compound	symmetry	case	method	remark	result
Cu	Fm$\bar{3}$m, no. 225	freestanding 1.14 nm (110) film, 9 atomic layers, with 5.5 Cl atoms/nm² adsorbed in an ordered layer on the top face, 300 K, current along [1-10]	RPBE on rescaled r²SCAN geometries	not checked against measurements	width-normalised Sharvin conductance G$_{Sh}$/W 13.2 G₀/nm; Sharvin conductance per unit cross section G$_{Sh}$/A 0.873 ×10¹⁵ S/m²; bulk-normalized ballistic conductance per area 0.780; fraction of bulk conductivity at the same constant scattering time 0.581; ballistic conductance relative to the clean film along the same crystal direction 0.763
Ti	P6$_3$/mmc, no. 194	freestanding 3.94 nm (0001) film, 17 atomic layers, 300 K, current along [11-20]	DFT-r2SCAN	not checked against measurements; magnetic here, unlike the bulk, perhaps spuriously; functionals differ widely on its moments	Sharvin conductance per width G$_{Sh}$/W at a Fermi-level offset of -0.2 eV 26.5 G₀/nm; Sharvin conductance per width G$_{Sh}$/W at a Fermi-level offset of -0.1 eV 27.3 G₀/nm; Sharvin conductance per width G$_{Sh}$/W at a Fermi-level offset of +0.1 eV 34.7 G₀/nm; Sharvin conductance per width G$_{Sh}$/W at a Fermi-level offset of +0.2 eV 45.1 G₀/nm
ZrN	Fm$\bar{3}$m, no. 225	freestanding 1.13 nm (110) film, 7 atomic layers, 300 K, current along [001]	RPBE on rescaled r²SCAN geometries	not checked against measurements	Sharvin conductance per width G$_{Sh}$/W at a Fermi-level offset of -0.2 eV 10.1 G₀/nm; Sharvin conductance per width G$_{Sh}$/W at a Fermi-level offset of -0.1 eV 11.1 G₀/nm; Sharvin conductance per width G$_{Sh}$/W at a Fermi-level offset of +0.1 eV 12.2 G₀/nm; Sharvin conductance per width G$_{Sh}$/W at a Fermi-level offset of +0.2 eV 12.6 G₀/nm
VSi$_2$	P6$_2$22, no. 180	freestanding 0.41 nm (10$\bar{1}$1) film, 9 atomic layers, both faces Si-terminated and cut 0.60 Å above the next Si layer, 300 K, current along [1-210]	DFT-r2SCAN	not checked against measurements; magnetic here, unlike the bulk, perhaps spuriously	Sharvin conductance per width G$_{Sh}$/W at a Fermi-level offset of -0.2 eV 1.55 G₀/nm; Sharvin conductance per width G$_{Sh}$/W at a Fermi-level offset of -0.1 eV 2.55 G₀/nm; Sharvin conductance per width G$_{Sh}$/W at a Fermi-level offset of +0.1 eV 1.65 G₀/nm; Sharvin conductance per width G$_{Sh}$/W at a Fermi-level offset of +0.2 eV 1.71 G₀/nm